Simulation summary

When Rh5Sn (Cmmm) is calculated with r2SCAN meta-GGA, the CIELAB lightness L* is 86, the a* (CIELAB colour) is 1, the CIELAB b* (+ yellow, − blue) is 2 and the C* (CIELAB color) is 2.